First-principles data

compound; system; functional; remark; shortest As-Mo distance from the solute [Å]; shortest As-Ta distance from the solute [Å]; shortest As-Si distance from the solute [Å]; Bader charge of solute As [e]; site volume of the As solute from Voronoi tessellation [Å^3]
As substituting for Si at the coincidence interface of tetragonal MoSi2(110) with Ta-terminated WC-type TaN(0001); most stable site, one solute atom per 0.71 nm², matched at 4:9 surface cells, rotated by 0.1°, TaN strained by 2.8% and 2.5%; r2SCAN meta-GGA; an idealized interface, with no sites tried inside the TaN; 2.49; 2.52; 2.55; -0.76; 13.9